Calculated properties

According to SevenNet-l3i5 (machine-learned potential), Zr2NbCN2 [Imm2] has a G_VRH of 122.4 GPa, an E_Hill of 313.3 GPa, a νH of 0.280, a speed of sound (longitudinal, polycrystalline) of 7.460 km/s, a vt (polycrystal) of 4.121 km/s and a Debye temperature ΘD from the average sound velocity of 595.3 K.
According to PBE, AuGa(001) surface [Pnma] (6.5 Å film) has a density of states within about 0.2 eV of the Fermi energy of 0.351 states/eV per atom.
According to PET-OMat-S+D3(BJ) (machine-learned potential), SnZnSe2 [R3m] has an elastic constant C44 of 9.51 GPa.
At the PBE level, Ta on the Ti site in h-TiAl2 (1 in 12) (remark: doubtful: it includes the strain energy of another functional's geometry) shows a substitutional energy of 0.47 eV.
At the PBE level, TiPdNi2Si4 [Pm] shows a density of states within about 0.4 eV of the Fermi energy of 0.546 states/eV per atom.
According to MACE-MPA-0 (machine-learned potential), C on the N site (site 2 of 3) in ordered Hf0.2Zr0.8N [C2/m] (1 in 15) has a substitutional energy of 1.20 eV.
At the LDA level, the (11-20) surface of CdHgSTe [P3m1] (8.7 Å film) shows a theoretical Eg of 1.04 eV.
At the PET-OMat-S (machine-learned potential) level, AuTe2I [Pmma] shows a formation energy of -0.17 eV atom⁻¹.
According to PBEsol, NaCO2 [P21/c] has a theoretical direct band gap of 3.390 eV.
At the PBE level, TiNbCN [P4/mmm] shows a density of states within about 0.2 eV of the Fermi energy of 0.391 states/eV per atom and a Fermi velocity averaged over the Fermi surface of 7.052 10⁵ m/s.
At the PBEsol level, Pd6Ge2Si [P3] shows a lattice parameter a of 6.595 Å and a unit cell dimension c of 3.473 Å.
At the LAK level, antifluorite potassium sulphide(111) surface (8.6 Å film) shows a theoretical direct band gap of 2.485 eV.
According to PET-MAD-S 1.6 (machine-learned potential), Ti3MoSi2C6 [C2] has a mean atomic volume of 12.1 Å3/atom.
According to PBEsol, ordered HgSe0.5Te0.5 [R3m] has a theoretical energy separation between the highest filled and lowest empty states of 0.000 eV.
At the PBEsol level, Al3B5N8 [Cm] shows a theoretical Eg of 3.13 eV.
At the PBEsol level, In2Al2AsP2Sb [Pm] shows a direction-averaged hole mass mh (harmonic mean) of 0.139 m₀, a G_VRH of 31.63 GPa, an E_Hill of 81.37 GPa, a highest Γ-point phonon frequency of the simulation cell of 401.1 cm-1, an E_mix (ref. In2Al2P3Sb and In2Al2As3Sb, both Amm2) of 4.803 meV per atom and a νH of 0.286.
At the PBE level, KRb3Cd4Cl12 [Im-3m] shows a mass per unit volume of 3.335 g/cc, an avg. NN distance rNN of 2.848 Å, a lattice parameter a of 10.52 Å, an average distance between Rb and its 12 nearest neighbours of 3.726 Å and an average distance between K and its 12 nearest neighbours of 3.704 Å.
At the LDA level, InGa5As6(010) surface [Cm] (18.2 Å film) (remark: doubtful: it includes the strain energy of another functional's geometry) shows a γ_surf of 0.79 J/m2.
According to revPBE, ω-hafnium(0001) surface (13.1 Å film) (remark: doubtful: it includes the strain energy of another functional's geometry) has a γ_surf of 1.55 J/m2.
According to PBE, a neutral Zr vacancy in Hf2Zr2CN3 [P-3m1] (32-atom cell) has a density of states within about 0.4 eV of the Fermi energy of 0.254 states/eV per atom.
According to LDA, a 2D sheet of cadmium iodide (CdI2) (under +1% of biaxial strain in its plane) has an EA of 4.14 eV.
At the HSE06@PBE level, a sheet of Sb2S3 [C2/m] (1 layer) shows an EA of 4.51 eV.
According to PBE0@PBE, the (010) surface of PbCd4S5 [C2/m] (7.8 Å film) has a theoretical Eg of 2.29 eV.
At the revPBE level, a thin (100)-oriented layer of MgFeF4 (about 10 Å thick ({110} on the underlying tetragonal axes)) shows a magnetic moment per atom of 0.67 μ_B/atom.